Calculated properties

Compound, Space group, Case, Functional, Calculated VBM–CBM gap [eV]
inverse spinel Cd2SnO4, No. 74, -, PBE0, 2.56
intermetallic CuInSn, No. 166, -, vdW-DF3-opt1, 0.00
GaAlB2N4, No. 160, "under biaxial strain of +2% in the (0001) plane, other dimensions fixed", HSE06, 4.14
ordered Cs0.75Rb1.25S, No. 6, -, HISS+SOC, 3.33